First-principles data

[Ga(C2H8N2)(H2O)4]3+ = [Ga(C2H8N2)(OH)(H2O)3]2+ + H+ (aqueous), ligand, in any protonation state: ethylenediamine / LC-ωPBE-D3(BJ)/SMD//B3LYP-D4 with no outer waters and a literature proton hydration energy (remark: the same calculation in ωB97M-V/SMD missed its lab check; the method's mean absolute error on like measurements is 4.1 log units) / pKa at 25 °C -0.4
gaseous MoF(OH), name: fluoro(hydroxo)molybdenum / r2SCAN-D4//ωB97X-D3(BJ) / electronic energy of the triplet relative to the quintet 0.77 eV
single Al adatom on a free-standing pristine 1T-PtSe2 monolayer / rev-vdW-DF2 on r2SCAN+rVV10 geometries (remark: the same calculation in r2SCAN+rVV10 missed its lab check; may not be converged) / binding energy (at its deepest site, against the free atom, positive if bound) 3.81 eV / energy relative to the free atom (at the transition state for passing through) -1.67 eV
bare Ir(111) slab, Hf atom (bonded to 3 N and 5 C) of intact adsorbed HfCp(NMe2)3, coverage 0.98 per nm² / PBEsol ΔSCF on r2SCAN+rVV10 geometries (remark: not checked against measurements; less sure for a transition metal in a compound) / core-level Hf 4f7/2 binding-energy shift (relative to Hf bonded to 3 N and 5 C in gaseous HfCp(NMe2)3, after adding the adsorbate-free surface's work function) 1.18 eV
pristine am-InGaZnO4 surface, C atom (bonded to H, N and C; one of 2 alike) of intact adsorbed pyridine, coverage 0.86 per nm² / r2SCAN on r2SCAN+rVV10 geometries (remark: one small patch, and a learned potential made the glass) / Bader charge of C (ground state) 0.42 e / Bader charge of C (with the core hole, counting its charge) -0.73 e / adsorbate's gain of Bader electrons with the core hole (which overstates the charge transfer) 0.15 / range of the initial-state C 1s shifts over the like atoms (highest less lowest) 0.13 eV
the reaction SiH3OCH(CH2N(CH3)2)(CH3)* → dmap* + SiH3* on Si-terminated NiSi2(111), dmap: 1-dimethylamino-2-propoxide / harmonic transition-state theory on RPBE//rev-vdW-DF2 (remark: it probably has a faster way to split; the reactant is unbound in this method, so this means little) / log10 of the forward rate constant in s⁻¹ (200 °C) 3.7 / log10 of the forward rate constant in s⁻¹ (300 °C) 5.1 / log10 of the forward rate constant in s⁻¹ (400 °C) 6.1
substitutional Zn at the Ti site 4.7 Å below the Si-terminated C54-TiSi2(111) surface, axes a < b < c / rev-vdW-DF2 (remark: the clean surface is partly reconstructed) / height of Zn above the clean surface's top atoms -4.86 Å / displacement of Zn from the lattice site 0.19 Å / distance from Zn to the nearest Si 2.51 Å / Bader charge of Zn 0.18 e / largest displacement of a host atom 0.17 Å
Al(dmap) adsorbed on Al-terminated θ-CuAl2(001) precovered with 10.9 O per nm², 1.46 nm² cell, dmap: 1-dimethylamino-2-propoxide / rev-vdW-DF2 (remark: the surface itself rearranges; the layer rearranges into a lower form than its reference; the layer has a lower arrangement that the search missed; may include a further rebuilding of the surface) / net Bader charge on the adsorbate 1.69 e / work function change on adsorption -1.66 eV / highest harmonic wavenumber of the adsorbate 3053 cm-1